{"formula": "La₅Ca", "sg": "P4/mmm, #123", "xc": "r2SCAN", "formation energy per atom [eV/atom]": 0.02}
{"formula": "Ge₂Bi₂S₅", "sg": "P3̄m1, #164", "xc": "r2SCAN+rVV10", "formation energy per atom [eV/atom]": -0.36}
{"formula": "Rh₄Y₃CeP₄", "sg": "C2, #5", "xc": "PBEsol", "formation energy per atom [eV/atom]": -1.30}
{"formula": "Nb₄NaK₃O₁₂", "sg": "Im3̄m, #229", "xc": "SevenNet-l3i5+D3(BJ) (machine-learned potential)", "formation energy per atom [eV/atom]": -2.48}
{"formula": "RhCo5Ni2", "sg": "Pmmn", "xc": "r2SCAN", "remark": "doubtful: it includes the strain energy of another functional's geometry", "formation energy per atom [eV/atom]": -0.03}
{"formula": "Ni₅Ge", "sg": "Cmmm, #65", "xc": "r2SCAN", "formation energy per atom [eV/atom]": -0.13}
{"formula": "BaNa₄As₂", "sg": "R3̄m, #166", "xc": "HSE06", "formation energy per atom [eV/atom]": -0.69}
{"formula": "RbKCs₂As₆", "sg": "Fmm2, #42", "xc": "LDA", "formation energy per atom [eV/atom]": -0.48}